- tetragonal Ti3Se2 (I4/mmm, no. 139): DFT-r2SCAN phonon energy at 50% accumulation of the 77 K electrical resistivity 17 meV
- orthorhombic Pt2MgCa2 (Immm, no. 71): PBEsol + SOC phonon energy at 50% accumulation of the 77 K electrical resistivity 10 meV